| formula | method | net spin moment [μB/atom] |
|---|---|---|
| A-site-ordered perovskite Ru<sub>4</sub>Cu<sub>3</sub>CaO<sub>12</sub> | LDA+U | 0.0 |